DFT results

We ran r²SCAN on HfPdSi in Pnma and found that its states at the Fermi level is 0.058 per eV per atom.